First-principles data

Calculations on N on the Ga site in alpha-gallium nitride (charge +1, spin 1/2, about C3v symmetry, nucleus: N with 3 N at 1.45 Å, part of the defect and with the most spin) with PBEsol on HSE06 geometries yield an isotropic ¹⁴N hyperfine coupling a of 89.3 MHz, an axial ¹⁴N hyperfine coupling b (A∥ = a + 2b) of 23.7 MHz, a quadrupole coupling eQVzz/h of ¹⁴N of -5.39 MHz and a net spin on the atom (in its Voronoi cell) of 0.384 electrons.

Calculations on aqueous Ge-Si scission with OH⁻ as the etching species (Ge(GeH3)2(OH)-SiH3 cluster for SiGe) (explicit solvation by 3 further H2O, 1 mol dm⁻³ etchant, by an associative mechanism) with LC-ωPBE-D3(BJ)/SMD//B3LYP-D4 (remark: this method missed its lab check; the change with temperature is unreliable; ωB97M-V's barriers for Ge and SiGe are far above those from measured etch rates) yield a log10 of the Eyring rate per bond in s⁻¹ (80 °C, 1 mol/L of etchant) of -3.3.